Simulation summary

Task: estimate the DD-PBE0 on HSE06 geometries result for Pd on Al's site in wurtzite AlN (P63mc) (charge -2, spin 1/2, about Cs symmetry, nucleus: Pd with 4 N at 2.15 to 2.31 Å, part of the defect and with the most spin) (remark: transition-metal guests' couplings missed their lab check; the orbital term is left out, and may be large).
Answer: isotropic ¹⁰⁵Pd hyperfine coupling a 80.4 MHz and anisotropic hyperfine parameter b for ¹⁰⁵Pd (A∥ = a + 2b) -39.1 MHz